Simulation summary

trigonal In3Ga2AlAs6 [P3m1] by PET-MAD-S 1.6 (machine-learned potential) → polycrystalline shear modulus in the Voigt-Reuss-Hill approximation 31.63 GPa, Hill Young's modulus E_H 80.80 GPa, elastic modulus C11 103.9 GPa, elastic modulus C12 42.91 GPa, elastic modulus C13 30.07 GPa, elastic modulus C33 131.0 GPa
rhombohedral GaAl4PAs4 [R3m] by GFN1-xTB (tight binding) → polycrystalline shear modulus in the Voigt-Reuss-Hill approximation 30.32 GPa, Hill Young's modulus E_H 78.79 GPa, elastic modulus C11 113.3 GPa, elastic modulus C12 45.33 GPa, elastic modulus C13 37.83 GPa, elastic modulus C33 120.1 GPa
cubic lanthanum platinum bismuthide [F-43m], in the DyPtBi lattice by r²SCAN → polycrystalline shear modulus in the Voigt-Reuss-Hill approximation 45.90 GPa, Hill Young's modulus E_H 123.3 GPa, elastic modulus C11 214.6 GPa, elastic modulus C12 88.66 GPa, elastic modulus C44 37.08 GPa, ν_VRH 0.343
Ti2GeO6 [C2] by vdW-DF2 → polycrystalline shear modulus in the Voigt-Reuss-Hill approximation 13.17 GPa, Hill Young's modulus E_H 32.11 GPa, ν_VRH 0.219, polycrystalline longitudinal elastic wave velocity v_l 3.588 km s⁻¹, speed of sound (shear waves, polycrystal) 2.153 km s⁻¹